When the Co-B pair (Co on Cu's site and interstitial B) in Cu in Fm-3m (108-site supercell, 1.83 Å apart, sharing 4 host neighbours, B beside 5 Cu) is calculated with PBEsol on rescaled r²SCAN geometries (remark: not checked against measurements; the lone B has another site of nearly the same energy; the functionals find different magnetic states), the binding energy (positive if they attract) is 0.769 eV.
When the Cl-N pair (Cl on Mo's site and interstitial N) in Mo in Im-3m (108-site supercell, 2.41 Å apart, sharing no host neighbours, N beside 5 Mo) is calculated with PBEsol on rescaled r²SCAN geometries (remark: not checked against measurements; the interaction reaches far, so further shells and periodic images may matter), the binding energy (positive if they attract) is 1.208 eV.